Calculated properties

Formula; Symmetry; System; Theory; Result
ordered Hg₀.₂₅Zn₀.₇₅S; P-4m2; +1.2% biaxial strain in the (001) plane; DFT (PBEsol); mean atomic volume 20.8 Å³ per atom
hafnium germanate (HfGeO₄); Cmmm; -; r2SCAN meta-GGA; directionally averaged hole effective mass (harmonic mean) 1.683 m0